[r2SCAN] wurtzite InN (space group P63mc), at 600 K: cubic anharmonic force as a percentage of the harmonic force at classical thermal displacements = 24, percent 4-phonon contribution to τ⁻¹ of heat-carrying phonons = 20, off-diagonal contribution to lattice thermal conductivity in percent = 0.00
[r2SCAN] AuNbTa2 (space group P4/mmm), 197Au Mössbauer parameters: Mössbauer quadrupole splitting of gold = -2.08 mm/s, gold electric field gradient (V_zz) = -19.6 ×10²¹ V/m², Au quadrupolar asymmetry parameter η_Q = 0.00
[r2SCAN] PtCaSrBa2 (space group P4/mmm): platinum electric field gradient (V_zz) = -6.56 ×10²¹ V/m², Pt quadrupolar asymmetry parameter η_Q = 0.00
[r2SCAN with HSE06 band edges] double perovskite YBa2SbO6 (space group Fm-3m), vacancy on the yttrium sublattice (VY): ZPL (e⁻ capture at q = -2) = 4.46 eV, lattice reorganization energy λ (e⁻ capture, initial q = -2) = 1.05 eV, mean energy of the phonons coupled to electron capture by a center of charge -2 = 51 meV, lower limit on the Huang–Rhys factor for electron capture by a center of charge -2 = 20.8, classical nonradiative multiphonon (NMP) barrier for electron capture in charge state -2 = 2.76 eV, emission peak energy for radiative electron capture in charge state -2 = 3.41 eV
[r2SCAN and r2SCAN+rVV10] In4Se3S (space group P63mc) (remark: signs depend on the cell's orientation): electro-optical coefficient r33 = -0.13 pm/V
[r2SCAN] Sc4AuSe2S (space group P2/m), 197Au Mössbauer parameters: Mössbauer quadrupole splitting of gold = 2.85 mm/s, gold electric field gradient (V_zz) = 23.9 ×10²¹ V/m², Au quadrupolar asymmetry parameter η_Q = 0.90
[r2SCAN+SOC] MnAgCl3 (space group R-3): local orbital moment on Mn for spin quantisation along the c axis = 0.004 μ_B, orbital magnetic moment of manganese with spins along the a axis = 0.004 μ_B
[r2SCAN] BeZnSe2 (space group Cm): u_rms(Zn) along a at 298 K = 0.103 Å, b-axis RMS displacement of Zn at 298 K = 0.103 Å, rms displacement of Zn along c at 298 K = 0.100 Å, u_rms(Be) along a at 298 K = 0.097 Å, b-axis RMS displacement of Be at 298 K = 0.101 Å, rms displacement of Be along c at 298 K = 0.099 Å
[r2SCAN+SOC] gamma′-GaSe (space group R-3m): intrinsic σ/τ at 600 K = 1.2e-05 ×10¹⁸ per Ω m s
[r2SCAN] ScP3O9 (space group Cc), at 300 K: phonon thermal conductivity in the a direction inside one 100 nm grain = 1.9 W/(m K), lattice contribution to the thermal conductivity along b within one grain of size 100 nm = 1.7 W/(m K), lattice thermal conductivity κ_L of an individual 100 nm crystallite along the c axis = 1.9 W/(m K)
[r2SCAN] GaPtRhZr (space group I-4m2): platinum electric field gradient (V_zz) = -3.74 ×10²¹ V/m², Pt quadrupolar asymmetry parameter η_Q = 0.00
[r2SCAN+SOC] OsCl4 (space group Cmmm): local orbital moment on Os for spin quantisation along the c axis = 0.131 μ_B, Os orbital magnetic moment (spin quantization axis along b) = 0.084 μ_B
[r2SCAN+SOC] Sb2S3 (space group P-1), mobile electrons: largest ratio of power factor to scattering time at 900 K = 20 ×10¹⁰ W/(m K² s)
[r2SCAN] Zr3Eu5S12 (space group P-62m): Eu 5d contribution to N(E_F) in states per eV per Eu atom = 0.045, Eu 4f contribution to N(E_F) in states per eV per Eu atom = 3.45, Zr 4d contribution to N(E_F) in states per eV per Zr atom = 0.024, S 3p contribution to N(E_F) in states per eV per S atom = 0.092
[HSE06+SOC] Al0.1875Ga0.8125As0.375Sb0.625/InAs on InAs(001): conduction band step from Al0.1875Ga0.8125As0.375Sb0.625 to InAs = -0.732 eV, calculated energy gap of Al0.1875Ga0.8125As0.375Sb0.625 = 0.611 eV
[r2SCAN+rVV10] Mg2HgSe3 (space group Cc): mercury electric field gradient (V_zz) = -0.88 ×10²¹ V/m², Hg quadrupolar asymmetry parameter η_Q = 0.99, abs(C_Q) for Hg = 8.23 MHz, frequency of the uppermost Hg NQR line = 4.74 MHz
[r2SCAN] Al2InN3 (space group Cmc2_1) (remark: signs depend on the cell's orientation): SHG coefficient d32 = 2.13 pm/V, SHG coefficient d33 = 1.18 pm/V, SHG coefficient d31 = -0.64 pm/V
[r2SCAN+SOC] Mn3Co5 (space group Cmmm): MAE per unit volume = 0.14 MJ/m³, MCA energy = 0.010 meV per magnetic atom, anisotropy field = 0.15 T, magnetic hardness parameter = 0.18, theoretical (BH)_max = 259 kJ/m³
[r2SCAN] MgIrGa (space group I4mm), 193Ir Mössbauer spectrum: Mössbauer quadrupole splitting of iridium = -2.42 mm/s, iridium electric field gradient (V_zz) = -15.7 ×10²¹ V/m², Ir quadrupolar asymmetry parameter η_Q = 0.00
[HSE06+SOC] 3R-CaGe2, holes: Seebeck coefficient S at T = 600 K and doping concentration 1e+18 cm⁻³ = -39 uV/K, Seebeck coefficient S at T = 600 K and doping concentration 1e+19 cm⁻³ = -39 uV/K, Seebeck coefficient S at T = 600 K and doping concentration 1e+20 cm⁻³ = -36 uV/K, Seebeck coefficient S at T = 600 K and doping concentration 1e+21 cm⁻³ = 15 uV/K
[r2SCAN+rVV10] AuGdBaSe2S (space group Cmcm): Ba quadrupolar asymmetry parameter η_Q = 0.64
[r2SCAN] Ga4Zn3IrSr2 (space group P-4m2): abs(C_Q) for Ir = 143 MHz, frequency of the uppermost Ir NQR line = 71.3 MHz
[r2SCAN+SOC] CaMnO3 (space group I4/mcm): orbital moment μ_L of Mn with magnetisation parallel to [1 −1 0] = -0.016 μ_B, orbital moment μ_L of Mn with magnetisation parallel to [110] = -0.015 μ_B
[r2SCAN] IrRb2F6 (space group P-3m1): iridium electric field gradient (V_zz) = 44.0 ×10²¹ V/m², Ir quadrupolar asymmetry parameter η_Q = 0.00